Si(100)-(2×1) with 0.5 ML OH and 0.5 ML H (one of each on every dimer, OH all on one side of the row), band of the antisymmetric deformation of CH3 bonded to C (mixed with the scissor of CH2 bonded to C and N; antisymmetric deformation of CH3 bonded to N; 7 modes per cell) at the reacting site after the step O-H* + Hf(NEtMe)4 → O-Hf(NEtMe)3* + HNEtMe, 1.2 nm² supercell
functional: DFT-PBEsol
remark: not checked against measurements; the product may have lower forms
I_IR per cell (E ⊥ surface): 15 km/mol

amorphous SiO2 with 4.1 OH per nm², band of the antisymmetric deformation of CH3 bonded to Si (4 modes per cell) at the reacting site after the step O-H* + SiMe3(NMe2) → O-SiMe2(NMe2)* + CH4, 1.5 nm² cell
functional: DFT-PBEsol
remark: not checked against measurements; one small patch, and a learned potential made the glass; the product may have lower forms; rough, from few k-points
absolute IR intensity A per cell (E ∥ surface, both directions summed): 29 km/mol